crystal  symmetry  system  theory  solution energy of W [eV]  W solution enthalpy at saturation [eV]  W-induced volume change per dopant atom [Å3]
titanium nitride (Ti₈N₅)  P-4m2  dilute W solute  r²SCAN  1.39  1.41  -0.8